SOGGA11 gives vanadium(III) bromide (VBr$_3$) (space group C2/m) (collinear AFM, moments changing sign from one (001) plane to the next) (remark: doubtful: it includes the strain energy of another functional's geometry) an energy difference E − E$_{FM}$ (reference initialized as FM) of 1.26 meV per V atom.

DFT-r2SCAN predicts that K$_2$VBr$_6$ (space group Fm$\bar{3}$m) (collinear AFM, moments changing sign from one (001) plane to the next) (remark: doubtful: it includes the strain energy of another functional's geometry) has an energy difference E − E$_{FM}$ (reference initialized as FM) of -126.7 meV per V atom.

HSE06+D3(BJ) predicts that VTeS (space group P2/m) (collinear AFM, moments changing sign from one (010) plane to the next) (remark: doubtful: the cells may be in different spin or electronic states, so their differences needn't come from the stated change) has an energy difference E − E$_{FM}$ (reference initialized as FM) of -48.88 meV per V atom.

r2SCAN+D3(BJ) gives HfVSnS$_6$ (space group P3m1) (NSP calculation) (remark: doubtful: it includes the strain energy of another functional's geometry) an energy difference E − E$_{FM}$ (reference initialized as FM) of 304.1 meV per V atom.